We ran r2SCAN meta-GGA on a single O2 molecule in an interstitial position in amorphous 3:1 In-Ga oxide (charge 0, as a triplet O2 molecule, with O bonded to no metal, and O bonded to no metal) (remark: a learned potential made the glass) and found that its O–O bond length is 1.213 Å, its wavenumber of the highest harmonic normal mode of the defect in a frozen host is 1534 cm^-1 and its mean Bader charge on those oxygen atoms is -0.07 e.

We ran r2SCAN meta-GGA on an interstitial O2 molecule in amorphous In-Zn oxide (In:Zn = 2:1) (charge 0, as a triplet O2 molecule, with O bonded to no metal, and O bonded to In at 2.56 Å) (remark: a learned potential made the glass) and found that its O–O bond length is 1.219 Å, its wavenumber of the highest harmonic normal mode of the defect in a frozen host is 1450 cm^-1 and its mean Bader charge on those oxygen atoms is -0.12 e.

When self-localized holes in the peroxide configuration (q = +2) in an amorphous In-Zn-O network with 1 In to every 5 Zn (charge +2, as a peroxide ion, with O bonded to Zn at 1.99 Å, Zn at 2.01 Å, and O bonded to Zn at 2.09 Å, Zn at 2.15 Å, In at 2.30 Å) is calculated with r2SCAN meta-GGA (remark: a learned potential made the glass; the holes would rather be in the valence band), the O–O bond length is 1.511 Å, the wavenumber of the highest harmonic normal mode of the defect in a frozen host is 819 cm^-1 and the mean Bader charge on those oxygen atoms is -0.71 e.

When a single O2 molecule in an interstitial position in amorphous 1:5 In-Ga oxide (charge 0, as a triplet O2 molecule, with O bonded to no metal, and O bonded to Ga at 2.34 Å) is calculated with r2SCAN meta-GGA (remark: a learned potential made the glass), the O–O bond length is 1.216 Å, the wavenumber of the highest harmonic normal mode of the defect in a frozen host is 1479 cm^-1 and the mean Bader charge on those oxygen atoms is -0.10 e.

When the +2 charge state of the peroxide created when holes self-trap in amorphous 10:1:1 In-Ga-Zn oxide (charge +2, as a peroxide ion, with O bonded to Ga at 1.91 Å, In at 2.27 Å, and O bonded to In at 2.11 Å, In at 2.24 Å) is calculated with r2SCAN meta-GGA (remark: a learned potential made the glass; the holes would rather be in the valence band), the O–O bond length is 1.466 Å, the wavenumber of the highest harmonic normal mode of the defect in a frozen host is 897 cm^-1 and the mean Bader charge on those oxygen atoms is -0.69 e.

We ran r2SCAN meta-GGA on the +2 charge state of the peroxide created when holes self-trap in amorphous 1:3:2 In-Ga-Zn oxide (charge +2, as a peroxide ion, with O bonded to Zn at 1.96 Å, Zn at 2.06 Å, In at 2.46 Å, and O bonded to Zn at 2.01 Å, In at 2.34 Å, Zn at 2.49 Å) (remark: a learned potential made the glass; the holes would rather be in the valence band) and found that its O–O bond length is 1.512 Å, its wavenumber of the highest harmonic normal mode of the defect in a frozen host is 818 cm^-1 and its mean Bader charge on those oxygen atoms is -0.71 e.

We ran r2SCAN meta-GGA on a-Ga-Zn-O (Ga:Zn = 5:1) containing an O_i defect (charge 0, as a peroxide ion, with O bonded to Ga at 1.87 Å, and O bonded to Ga at 1.87 Å, Ga at 2.11 Å) (remark: a learned potential made the glass) and found that its O–O bond length is 1.487 Å, its wavenumber of the highest harmonic normal mode of the defect in a frozen host is 899 cm^-1 and its mean Bader charge on those oxygen atoms is -0.72 e.

We ran r2SCAN meta-GGA on a single O2 molecule in an interstitial position in amorphous 1:2 In-Ga oxide (charge -1, as a superoxide ion, with O bonded to Ga at 2.03 Å, In at 2.41 Å, and O bonded to Ga at 2.09 Å, Ga at 2.24 Å) (remark: a learned potential made the glass) and found that its O–O bond length is 1.311 Å, its wavenumber of the highest harmonic normal mode of the defect in a frozen host is 1211 cm^-1 and its mean Bader charge on those oxygen atoms is -0.41 e.